[hybrid DFT (HSE06)] LiIn₂Al₂As₃Te₂ (I4̄m2): computed min. direct gap = 1.73 eV, computed band gap including spin-orbit coupling = 1.56 eV
[hybrid DFT (HSE06)] Mg₃In₂AlP₃Se₂S (Pmc2₁): computed min. direct gap = 2.55 eV
[hybrid DFT (HSE06)] Cd₂Al₆Te₁₁ (cadmium aluminum telluride) (P1): computed min. direct gap = 2.41 eV, computed band gap including spin-orbit coupling = 2.22 eV
[hybrid DFT (HSE06)] Tm₃AlO₆ (thulium aluminum oxide) (R3̄) (remark: 4f levels left out): computed min. direct gap = 6.57 eV, computed band gap including spin-orbit coupling = 6.33 eV
[hybrid DFT (HSE06)] Si₅Se₂S₈ (Ibam): computed min. direct gap = 3.19 eV, computed band gap including spin-orbit coupling = 3.17 eV
[hybrid DFT (HSE06)] RbBa₂Sr₂Ca₂H₅S₄ (Ccce): computed min. direct gap = 3.25 eV
[hybrid DFT (HSE06)] LiAl₃SiB₂O₁₀ (Pc): computed min. direct gap = 8.81 eV
[DFT (r2SCAN)] RbHf₂SbS₆ (C2/m): computed min. direct gap = 2.33 eV
[hybrid DFT (HSE06)] LiLa₃Ta₂O₈F₄ (C2/c): computed min. direct gap = 6.19 eV
[hybrid DFT (HSE06)] KAlSiTeSe₃ (P1): computed min. direct gap = 2.80 eV, computed band gap including spin-orbit coupling = 2.80 eV
[HSE06+D3] HgAuTeI (Pmma): computed min. direct gap = 1.24 eV, computed band gap including spin-orbit coupling = 1.16 eV, ρ = 8.66 g/cc, formation energy with respect to competing phases = 96 meV per atom
[hybrid DFT (HSE06)] YRhWO₆ (yttrium rhodium tungsten oxide) (Pna2₁): computed min. direct gap = 2.49 eV